DFT results

PdNiTi₂Hf₂ [Pmn2₁]; r2SCAN; calculated VBM–CBM gap: 0.00 eV
GeRhTe₃, neutral Ge-on-Te antisite in a sheet, 30-atom cell, chemical potentials of the pure elements; PBEsol; ΔEf: 0.71 eV